| compound | space group | system | method | remark | result |
|---|---|---|---|---|---|
| GaMn5 | Cmmm, no. 65 | - | r2SCAN | - | largest atomic moment 3.83 μB; magnetisation 0.00 T; size of the spin polarisation at Fermi level 0.00 % |
| Nb3W2Mo4 | P-3m1 | - | r2SCAN | - | density 11.63 g/cm³; energy above competing phases 9 meV/atom; cohesive energy 6.51 eV/atom; states at Fermi level 0.45 per eV per atom |
| AgCuSiTe4Zn | I-4, no. 82 | - | r2SCAN | - | theoretical least direct gap 1.06 eV |
| Pd2SiY | Pnma, no. 62 | - | r²SCAN, with independent particles | - | film's extinction coefficient k at 248 nm 1.84; film's refractive index n at 248 nm 1.95 |
| Nb2Si4V3 | P2_1/c, no. 14 | (102) surface | r2SCAN | - | work function 4.40 eV |
| Co7Fe3 | C2/m, no. 12 | (510) surface | r2SCAN | - | work function 4.85 eV |
| ilmenite-type MnO3Zn | - | - | r2SCAN | the magnetic order is undecided | net magnetic moment 0.60 μB per atom |
| AsErTe | Pnma, no. 62 | (101) surface | r²SCAN+rVV10 | - | surface energy 0.86 J/m² |